Relaxed structures from a DFT study of P substituting for Si at the coincidence interface of tetragonal MoSi2(110) with TiN(001)

They can include metastable forms and reference structures, such as a clean host or a free molecule. Learned potentials proposed many of the starting structures, and made any amorphous part.

A slab (Mo36N48PSi71Ti48), relaxed in r2SCAN with the first 42 atoms held:
204
Lattice="9.0347 0 0 -2.2909 11.755 0 0 0 33.37" pbc="T T F"
N 0.235 2.967 12.846
N 6.382 5.885 12.843
N 3.549 8.816 12.843
N 0.661 11.734 12.846
Ti 1.741 4.432 12.917
N 0.354 5.9 12.868
N 3.402 5.889 12.88
Ti 1.939 7.334 12.92
Ti -1.043 7.367 12.92
N 0.542 8.801 12.868
N 6.528 8.812 12.88
Ti -0.845 10.269 12.917
Ti 4.832 4.366 12.992
Ti 7.868 4.489 12.969
Ti 2.062 10.212 12.969
Ti 5.098 10.335 12.992
Ti 4.453 1.366 13.128
Ti 7.769 1.58 13.128
N 3.169 2.985 13.073
N 6.285 2.974 13.062
N -2.274 11.716 13.073
N 3.646 11.727 13.062
Ti 4.965 7.35 13.192
Ti 1.593 1.473 13.319
Si 2.808 0.728 15.532
Si 0.379 2.218 15.532
Mo 2.753 3.388 15.46
Mo 7.155 3.435 15.546
Si 0.463 4.778 15.491
Si 2.681 6.053 15.543
Si 7.25 8.648 15.543
Si 0.433 9.923 15.491
Mo -1.858 11.313 15.46
Mo 2.775 11.266 15.546
Si 4.943 4.86 15.604
Si 7.207 6.079 15.554
Si 2.724 8.622 15.554
Si 4.988 9.841 15.604
Si 7.232 0.849 15.675
Si 4.99 2.097 15.675
Mo 0.448 7.35 15.706
Mo 4.965 7.35 15.801
N 1.593 1.473 6.527
N 1.775 4.408 6.537
N 4.787 4.405 6.546
N 7.795 4.405 6.53
N -1.059 7.35 6.526
N 1.953 7.351 6.526
N 4.965 7.35 6.495
N -0.881 10.293 6.538
N 2.134 10.295 6.53
N 5.143 10.296 6.546
N 4.609 1.474 6.563
N 7.612 1.472 6.563
Ti 3.01 0.012 6.715
Ti 6.025 0.009 6.737
Ti 9.031 0.007 6.733
Ti 0.176 2.934 6.715
Ti 3.19 2.939 6.733
Ti 6.197 2.937 6.737
Ti 0.358 5.874 6.688
Ti 3.376 5.879 6.695
Ti 6.377 5.875 6.691
Ti 0.538 8.829 6.689
Ti 3.552 8.825 6.691
Ti 6.554 8.822 6.695
N -0.002 0.009 8.731
N 3.007 0.004 8.704
N 6.019 0.007 8.74
Ti 1.594 1.474 8.709
N 0.179 2.941 8.704
N 3.188 2.937 8.731
N 6.202 2.939 8.74
Ti 1.783 4.413 8.734
Ti 4.787 4.408 8.745
Ti 7.793 4.406 8.712
N 0.357 5.878 8.665
N 3.376 5.88 8.684
N 6.378 5.879 8.68
Ti 1.951 7.344 8.713
Ti -1.057 7.357 8.713
Ti 4.965 7.351 8.668
N 0.538 8.823 8.665
N 3.551 8.822 8.68
N 6.554 8.822 8.685
Ti -0.889 10.287 8.734
Ti 2.137 10.295 8.713
Ti 5.142 10.292 8.744
Ti 4.612 1.474 8.762
Ti 7.609 1.471 8.762
Ti 0.01 0.03 10.844
Ti 3.003 0.033 10.815
Ti 0.183 2.913 10.815
Ti 3.177 2.916 10.844
Ti 0.353 5.874 10.783
Ti 3.423 5.909 10.82
Ti 6.372 5.891 10.813
N 1.954 7.344 10.835
N -1.059 7.357 10.835
N 4.965 7.35 10.834
Ti 0.542 8.827 10.783
Ti 3.558 8.809 10.813
Ti 6.507 8.792 10.82
Ti 5.998 0.011 10.877
N 1.593 1.473 10.878
N 4.605 1.479 10.937
N 7.616 1.467 10.937
Ti 6.223 2.936 10.877
N 1.788 4.415 10.852
N 4.79 4.394 10.889
N 7.801 4.409 10.863
N -0.892 10.286 10.852
N 2.129 10.291 10.863
N 5.141 10.307 10.889
Si 6.105 0.144 17.829
Si 1.581 0.164 17.769
Mo 3.839 1.46 17.8
Mo 8.38 1.487 17.8
Si 1.604 2.782 17.768
Si 6.115 2.802 17.828
Si -0.693 4.096 17.778
Si 3.815 4.073 17.777
Mo 1.576 5.361 17.832
Si -0.676 6.699 17.822
Si 1.571 8.002 17.822
Mo -0.681 9.339 17.831
Si 1.587 10.605 17.778
Si 6.115 10.628 17.778
Mo 6.101 5.363 17.862
Si 3.818 6.7 17.869
Si 6.112 8.002 17.867
Mo 3.829 9.338 17.862
Si 2.729 0.821 20.084
Si 7.254 0.83 20.085
Si 0.455 2.125 20.084
Si 4.965 2.116 20.084
Mo 2.714 3.425 20.075
Mo 7.238 3.424 20.084
Si 0.46 4.739 20.075
Si 4.976 4.742 20.08
Si 2.689 6.031 20.091
Si 7.216 6.041 20.094
Mo 0.447 7.348 20.094
Mo 4.965 7.351 20.101
Si 2.713 8.663 20.092
Si 7.237 8.669 20.094
Si 0.432 9.963 20.078
Si 4.954 9.96 20.083
Mo -1.822 11.279 20.074
Mo 2.69 11.278 20.083
Si 1.587 0.164 22.348
Si 6.106 0.163 22.349
Mo 3.847 1.475 22.343
Mo 8.37 1.474 22.342
Si 1.598 2.784 22.348
Si 6.114 2.78 22.348
Si -0.685 4.079 22.346
Si 3.841 4.07 22.336
Mo 6.094 5.39 22.348
Si 3.85 6.706 22.325
Si 1.562 8.013 22.343
Mo -0.688 9.31 22.347
Mo 3.829 9.309 22.348
Si 1.574 10.624 22.35
Si 6.093 10.624 22.348
Mo 1.591 5.398 22.368
Si -0.672 6.703 22.354
Si 6.083 8.001 22.36
Si 2.738 0.828 24.633
Si 7.255 0.829 24.635
Si 0.446 2.112 24.635
Si 4.956 2.118 24.633
Mo 7.229 3.428 24.59
Mo 2.717 3.464 24.585
Si 0.428 4.724 24.627
Si 5 4.73 24.636
P 2.663 6.02 24.629
Si 7.202 6.041 24.633
Mo 0.471 7.338 24.587
Mo 4.943 7.338 24.589
Si 2.709 8.689 24.636
Si 7.229 8.664 24.633
Si 0.42 9.953 24.635
Si 4.94 9.95 24.633
Mo -1.824 11.269 24.589
Mo 2.692 11.272 24.588
Mo 1.605 5.406 26.72
Mo 3.844 1.479 26.775
Mo 8.369 1.475 26.78
Mo 6.099 5.395 26.775
Mo -0.691 9.302 26.774
Mo 3.826 9.307 26.776
Si 1.562 0.151 26.875
Si 6.077 0.156 26.873
Si 1.621 2.808 26.873
Si 6.137 2.792 26.875
Si -0.706 4.072 26.881
Si 3.821 4.069 26.892
Si -0.634 6.701 26.877
Si 3.892 6.72 26.918
Si 1.537 8.007 26.891
Si 6.059 7.995 26.867
Si 1.599 10.634 26.875
Si 6.117 10.629 26.878

A slab (Mo36N48PSi71Ti48), relaxed in r2SCAN with the first 42 atoms held:
204
Lattice="9.0347 0 0 -2.2909 11.755 0 0 0 33.37" pbc="T T F"
N 0.235 2.967 12.846
N 6.382 5.885 12.843
N 3.549 8.816 12.843
N 0.661 11.734 12.846
Ti 1.741 4.432 12.917
N 0.354 5.9 12.868
N 3.402 5.889 12.88
Ti 1.939 7.334 12.92
Ti -1.043 7.367 12.92
N 0.542 8.801 12.868
N 6.528 8.812 12.88
Ti -0.845 10.269 12.917
Ti 4.832 4.366 12.992
Ti 7.868 4.489 12.969
Ti 2.062 10.212 12.969
Ti 5.098 10.335 12.992
Ti 4.453 1.366 13.128
Ti 7.769 1.58 13.128
N 3.169 2.985 13.073
N 6.285 2.974 13.062
N -2.274 11.716 13.073
N 3.646 11.727 13.062
Ti 4.965 7.35 13.192
Ti 1.593 1.473 13.319
Si 2.808 0.728 15.532
Si 0.379 2.218 15.532
Mo 2.753 3.388 15.46
Mo 7.155 3.435 15.546
Si 0.463 4.778 15.491
Si 2.681 6.053 15.543
Si 7.25 8.648 15.543
Si 0.433 9.923 15.491
Mo -1.858 11.313 15.46
Mo 2.775 11.266 15.546
Si 4.943 4.86 15.604
Si 7.207 6.079 15.554
Si 2.724 8.622 15.554
Si 4.988 9.841 15.604
Si 7.232 0.849 15.675
Si 4.99 2.097 15.675
Mo 0.448 7.35 15.706
Mo 4.965 7.35 15.801
P 7.546 1.427 4.988
N 1.602 1.472 6.542
N 1.769 4.412 6.53
N 4.782 4.409 6.543
N -1.059 7.349 6.53
N 4.962 7.349 6.5
N 1.952 7.351 6.534
N -0.878 10.288 6.537
N 2.14 10.292 6.518
N 4.591 1.475 6.589
N 7.793 4.418 6.558
N 5.143 10.277 6.582
Ti 3.681 11.72 6.645
Ti 3.018 0.024 6.718
N 7.615 1.474 6.742
Ti 3.176 2.922 6.736
Ti 0.228 2.982 6.657
Ti 6.144 2.971 6.652
Ti 0.35 5.885 6.691
Ti 3.367 5.87 6.701
Ti 6.387 5.888 6.694
Ti 0.546 8.837 6.694
Ti 3.558 8.816 6.692
Ti 6.542 8.805 6.699
Ti -2.243 11.729 6.658
N -0.001 0.005 8.71
N 3.007 0.005 8.704
N 6.017 0.004 8.713
Ti 1.575 1.468 8.706
N 0.181 2.944 8.686
N 3.185 2.935 8.732
N 6.199 2.942 8.713
Ti 1.779 4.416 8.741
Ti 7.786 4.39 8.706
N 0.355 5.876 8.668
N 3.374 5.88 8.689
N 6.379 5.878 8.681
Ti 1.949 7.341 8.713
Ti -1.055 7.354 8.719
Ti 4.963 7.353 8.674
N 0.54 8.822 8.669
N 3.551 8.822 8.683
N 6.552 8.822 8.687
Ti -0.894 10.282 8.747
Ti 2.143 10.296 8.721
Ti 5.146 10.309 8.739
Ti 4.628 1.478 8.76
Ti 7.598 1.463 8.758
Ti 4.79 4.411 8.76
Ti 3.008 0.038 10.814
Ti 0.186 2.915 10.824
Ti 3.17 2.909 10.843
Ti 0.352 5.874 10.782
Ti 3.428 5.904 10.815
Ti 6.376 5.894 10.814
N 1.954 7.344 10.837
N 4.964 7.349 10.837
N -1.058 7.359 10.838
Ti 0.539 8.835 10.777
Ti 3.559 8.809 10.812
Ti 6.503 8.787 10.823
Ti 0.016 0.029 10.87
Ti 5.992 0.008 10.898
N 1.59 1.472 10.882
N 4.607 1.48 10.94
N 7.616 1.468 10.909
Ti 6.217 2.936 10.905
N 1.786 4.414 10.853
N 4.791 4.393 10.889
N 7.8 4.406 10.864
N -0.893 10.287 10.853
N 2.13 10.291 10.864
N 5.14 10.308 10.889
Si 6.106 0.145 17.831
Si 1.582 0.164 17.773
Mo 3.84 1.458 17.796
Mo 8.381 1.486 17.797
Si 1.604 2.781 17.774
Si 6.114 2.8 17.832
Si -0.692 4.095 17.78
Si 3.816 4.072 17.78
Mo 1.577 5.361 17.826
Si -0.676 6.698 17.824
Si 1.571 8.002 17.824
Mo -0.681 9.34 17.826
Si 1.587 10.606 17.782
Si 6.114 10.628 17.781
Mo 6.101 5.362 17.857
Si 3.817 6.699 17.871
Si 6.112 8.001 17.87
Mo 3.828 9.339 17.857
Si 2.731 0.821 20.09
Si 7.254 0.829 20.091
Si 0.454 2.124 20.089
Si 4.967 2.116 20.088
Mo 2.716 3.418 20.069
Mo 7.238 3.421 20.075
Si 0.458 4.736 20.08
Si 4.975 4.739 20.086
Si 2.692 6.031 20.092
Si 7.216 6.036 20.096
Mo 0.446 7.35 20.085
Mo 4.964 7.351 20.096
Si 2.713 8.662 20.093
Si 7.238 8.668 20.094
Si 0.434 9.963 20.079
Si 4.955 9.961 20.083
Mo -1.82 11.278 20.069
Mo 2.691 11.278 20.079
Mo 3.856 1.474 22.349
Mo 8.373 1.462 22.337
Si 1.595 2.781 22.346
Si 6.115 2.781 22.347
Mo 1.58 5.391 22.328
Mo 6.092 5.393 22.335
Si -0.677 6.698 22.346
Si 3.846 6.695 22.348
Si 1.567 8.001 22.346
Mo -0.686 9.313 22.337
Mo 3.833 9.312 22.335
Si 1.577 10.622 22.349
Si 6.095 10.626 22.349
Si 1.591 0.164 22.352
Si 6.11 0.166 22.36
Si -0.688 4.074 22.367
Si 3.838 4.078 22.355
Si 6.087 8 22.35
Mo 7.263 3.447 24.543
Si 2.752 0.838 24.644
Si 0.443 2.118 24.643
Mo 2.706 3.441 24.579
Si 0.462 4.747 24.614
Si 2.698 6.036 24.608
Si 7.206 6.024 24.631
Mo 4.966 7.342 24.577
Mo 0.442 7.36 24.576
Si 2.714 8.66 24.615
Si 7.233 8.665 24.627
Si 0.425 9.962 24.636
Si 4.948 9.952 24.622
Mo -1.817 11.268 24.589
Mo 2.697 11.25 24.588
Si 7.24 0.854 24.67
Si 4.984 2.128 24.676
Si 5 4.708 24.66
Si 1.576 0.208 26.836
Mo 3.865 1.489 26.8
Mo 8.357 1.461 26.812
Si -0.695 4.066 26.817
Mo 1.562 5.414 26.751
Mo 6.08 5.358 26.806
Si -0.661 6.714 26.84
Si 3.835 6.689 26.832
Si 6.069 7.924 26.837
Si 1.544 7.985 26.84
Mo -0.701 9.325 26.784
Mo 3.842 9.266 26.764
Si 6.084 10.611 26.842
Si 6.097 0.101 26.894
Si 1.598 2.838 26.86
Si 3.782 4.098 26.878
Si 1.613 10.617 26.862

A slab (Mo36N48PSi71Ti48), relaxed in r2SCAN with the first 42 atoms held:
204
Lattice="9.0347 0 0 -2.2909 11.755 0 0 0 33.37" pbc="T T F"
N 0.235 2.967 12.846
N 6.382 5.885 12.843
N 3.549 8.816 12.843
N 0.661 11.734 12.846
Ti 1.741 4.432 12.917
N 0.354 5.9 12.868
N 3.402 5.889 12.88
Ti 1.939 7.334 12.92
Ti -1.043 7.367 12.92
N 0.542 8.801 12.868
N 6.528 8.812 12.88
Ti -0.845 10.269 12.917
Ti 4.832 4.366 12.992
Ti 7.868 4.489 12.969
Ti 2.062 10.212 12.969
Ti 5.098 10.335 12.992
Ti 4.453 1.366 13.128
Ti 7.769 1.58 13.128
N 3.169 2.985 13.073
N 6.285 2.974 13.062
N -2.274 11.716 13.073
N 3.646 11.727 13.062
Ti 4.965 7.35 13.192
Ti 1.593 1.473 13.319
Si 2.808 0.728 15.532
Si 0.379 2.218 15.532
Mo 2.753 3.388 15.46
Mo 7.155 3.435 15.546
Si 0.463 4.778 15.491
Si 2.681 6.053 15.543
Si 7.25 8.648 15.543
Si 0.433 9.923 15.491
Mo -1.858 11.313 15.46
Mo 2.775 11.266 15.546
Si 4.943 4.86 15.604
Si 7.207 6.079 15.554
Si 2.724 8.622 15.554
Si 4.988 9.841 15.604
Si 7.232 0.849 15.675
Si 4.99 2.097 15.675
Mo 0.448 7.35 15.706
Mo 4.965 7.35 15.801
P 4.963 7.348 4.925
N 1.593 1.473 6.539
N 1.782 4.402 6.525
N 7.8 4.4 6.524
N -1.049 7.349 6.542
N 1.944 7.352 6.542
N -0.886 10.299 6.525
N 2.131 10.301 6.524
N 4.607 1.473 6.568
N 7.614 1.473 6.568
N 4.79 4.393 6.571
Ti 3.318 5.828 6.624
Ti 6.43 5.832 6.62
Ti 3.5 8.869 6.62
Ti 6.613 8.873 6.625
N 5.141 10.308 6.571
Ti 6.033 0.023 6.738
Ti 9.021 0.016 6.732
Ti 3.2 2.93 6.733
Ti 6.189 2.923 6.738
Ti 0.187 2.95 6.721
Ti 0.367 5.891 6.689
N 4.965 7.351 6.67
Ti 0.529 8.81 6.689
Ti 0.709 11.75 6.721
N -0.002 0.009 8.733
N 3.004 0.007 8.707
N 6.02 0.007 8.74
Ti 1.594 1.473 8.712
N 0.183 2.938 8.707
N 3.189 2.937 8.733
N 6.202 2.939 8.74
Ti 1.789 4.41 8.74
Ti 4.791 4.422 8.733
Ti 7.792 4.398 8.725
N 0.359 5.878 8.665
N 3.377 5.879 8.661
N 6.381 5.877 8.655
Ti 1.969 7.347 8.706
Ti -1.073 7.353 8.706
Ti 4.966 7.351 8.653
N 0.537 8.823 8.665
N 3.55 8.824 8.655
N 6.554 8.822 8.662
Ti -0.894 10.29 8.74
Ti 2.139 10.304 8.725
Ti 5.139 10.278 8.733
Ti 4.612 1.479 8.77
Ti 7.61 1.466 8.77
Ti 0.003 0.027 10.848
Ti 3.002 0.023 10.811
Ti 0.184 2.923 10.811
Ti 3.184 2.918 10.848
Ti 0.361 5.884 10.779
Ti 3.407 5.896 10.828
Ti 6.381 5.886 10.824
N 1.958 7.346 10.835
N -1.062 7.355 10.835
N 4.965 7.35 10.794
Ti 0.535 8.817 10.779
Ti 3.55 8.815 10.824
Ti 6.523 8.805 10.828
Ti 6.003 0.017 10.879
N 1.593 1.473 10.877
N 4.602 1.475 10.939
N 7.619 1.471 10.939
Ti 6.218 2.929 10.879
N 1.789 4.415 10.853
N 4.793 4.397 10.889
N 7.8 4.412 10.864
N -0.893 10.286 10.853
N 2.13 10.289 10.864
N 5.137 10.303 10.889
Si 6.106 0.145 17.831
Si 1.582 0.164 17.773
Mo 3.84 1.458 17.797
Mo 8.381 1.486 17.796
Si 1.604 2.781 17.774
Si 6.114 2.8 17.832
Si -0.691 4.095 17.781
Si 3.816 4.072 17.78
Mo 1.577 5.36 17.826
Si -0.676 6.697 17.825
Si 1.571 8.002 17.824
Mo -0.681 9.34 17.826
Si 1.587 10.606 17.782
Si 6.114 10.628 17.781
Mo 6.101 5.362 17.858
Si 3.817 6.699 17.87
Si 6.113 8.001 17.87
Mo 3.828 9.338 17.858
Si 2.731 0.821 20.09
Si 7.254 0.829 20.092
Si 0.454 2.124 20.09
Si 4.967 2.116 20.088
Mo 2.716 3.419 20.07
Mo 7.238 3.421 20.075
Si 0.458 4.736 20.08
Si 4.975 4.739 20.086
Si 2.692 6.031 20.093
Si 7.215 6.036 20.096
Mo 0.446 7.35 20.085
Mo 4.964 7.352 20.097
Si 2.713 8.662 20.093
Si 7.238 8.668 20.094
Si 0.434 9.963 20.079
Si 4.955 9.961 20.083
Mo -1.82 11.278 20.069
Mo 2.691 11.279 20.079
Mo 8.373 1.462 22.338
Si 1.595 2.781 22.347
Si 6.115 2.781 22.347
Mo 1.58 5.391 22.328
Mo 6.091 5.393 22.335
Si -0.677 6.699 22.347
Si 3.846 6.696 22.348
Si 1.567 8.001 22.346
Mo -0.686 9.313 22.337
Mo 3.833 9.312 22.336
Si 1.576 10.622 22.349
Si 6.095 10.626 22.349
Si 1.59 0.164 22.353
Si 6.11 0.166 22.361
Mo 3.856 1.474 22.35
Si -0.688 4.075 22.368
Si 3.837 4.079 22.356
Si 6.087 8 22.35
Mo 7.263 3.447 24.543
Si 2.752 0.838 24.645
Si 0.443 2.119 24.643
Mo 2.706 3.441 24.58
Si 0.461 4.747 24.615
Si 2.698 6.036 24.608
Si 7.206 6.024 24.631
Mo 4.966 7.343 24.577
Mo 0.442 7.36 24.576
Si 2.714 8.661 24.615
Si 7.233 8.665 24.627
Si 0.425 9.962 24.636
Si 4.947 9.952 24.623
Mo -1.818 11.268 24.589
Mo 2.697 11.251 24.588
Si 7.24 0.854 24.67
Si 4.984 2.128 24.676
Si 5 4.709 24.66
Si 1.575 0.208 26.836
Mo 3.865 1.489 26.801
Mo 8.357 1.461 26.812
Si -0.695 4.066 26.818
Mo 1.561 5.415 26.752
Mo 6.079 5.359 26.806
Si -0.661 6.715 26.84
Si 3.835 6.69 26.832
Si 6.069 7.924 26.837
Si 1.543 7.985 26.84
Mo -0.702 9.326 26.785
Mo 3.841 9.266 26.764
Si 6.084 10.611 26.843
Si 6.097 0.102 26.895
Si 1.598 2.838 26.86
Si 3.782 4.098 26.879
Si 1.613 10.617 26.863
